First-principles data

indium oxyfluoride(100) surface [Fddd]
functional: r2SCAN
γ_surf: 1.14 J m-2